Boltzmann equation in PET-MAD, on a structure that the potential relaxed and DFT didn't gives K<sub>2</sub>Mg(CO<sub>3</sub>)<sub>2</sub> in R-3m (temperature: 300) a mean lattice thermal conductivity at 300 K by the Boltzmann equation in a learned potential of 2.76 W/(m K), a lattice thermal conductivity in its best direction at 300 K by the Boltzmann equation in a learned potential of 3.18 W/(m K), a lattice thermal conductivity in its worst direction at 300 K by the Boltzmann equation in a learned potential of 1.91 W/(m K), a ratio of the best direction's lattice thermal conductivity to the worst's at 300 K by the Boltzmann equation in a learned potential of 1.67, a mean lattice thermal conductivity with one isotope of each element at 300 K by the Boltzmann equation in a learned potential of 2.78 W/(m K) and a mean width of the phonons, as a share of their frequency, at 300 K by the Boltzmann equation in a learned potential of 3.9 %. r2SCAN+U+rVV10 gives KVMoF<sub>6</sub> in P4mm a formation energy of -2.90 eV per atom.